Computed values

Formula; Symmetry; Case; Theory; Remark; B_0 [GPa]
CdAlPS; R3m; -; hybrid DFT (HSE06); -; 74
Ga₄Al₂N₅As; Cm, monoclinic; -; PET-OMAD-S (machine-learned potential); -; 149
YAu; Cmcm, orthorhombic; -; DFT-PBEsol; -; 92
SiP; R3m; -; DFT (LDA); -; 43
IrPt₅; C2/m, monoclinic; pressurized to 16 GPa; DFT-PBEsol; -; 386
Cs₂Pt₄SeS₅; Cm, monoclinic; -; PET-OMat-S (machine-learned potential); -; 27
ordered Sn₀.₃Ge₀.₇; I-4m2, tetragonal; -; PET-OMat-S (machine-learned potential); -; 48
Mn₂Ti₃GaS₈; R-3m, rhombohedral; -; DFT (r2SCAN); "not the ground state; doubtful"; 82
Sr₂LuNbO₆; C2/m, monoclinic; -; DFT (r2SCAN); -; 155
PdCoFe₄; P4/mmm, tetragonal; -; EAM (force field); doubtful: it relaxed to a cell whose proportions differ from the given one's by over 8%; 184
LiLaSe2; R-3m; -; DFT (r2SCAN); -; 39
FeIr₃; Pm-3m, cubic; -; DFT (r2SCAN); -; 312